Calculated properties

Compound & Space group & System & Functional & Result \\
\hline
(110)-oriented WNi surface & P4/mmm, No. 123 & t_film = 3.7 Å & AM05 & work function 3.9 eV \\
(001)-oriented Ru2Al3 surface & I4/mmm, No. 139 & t_film = 7.1 Å & MACE-MPA-0 (machine-learned potential) & surface energy γ 1.5 J/m2 \\